Calculated properties

La2 Sb2 Si3 Sn1 in Fmmm by r2SCAN meta-GGA -> average distance from Si to its 12 nearest neighbors 3.249 Å
Ge1 Ru10 Si1 in C2/m by r2SCAN meta-GGA -> average distance from Si to its 12 nearest neighbors 2.701 Å, average distance from Ge to its 12 nearest neighbors 2.715 Å
Ge1 Si2 Ti3 Zn6 in C2/m by r2SCAN meta-GGA -> average distance from Si to its 12 nearest neighbors 2.717 Å, average distance from Ge to its 12 nearest neighbors 2.732 Å